Simulation summary

* Bi₂YGd in R3̄m: PET-OMat-S (machine-learned potential) (remark: without LO-TO splitting) highest-frequency Γ mode without LO–TO splitting 146 1/cm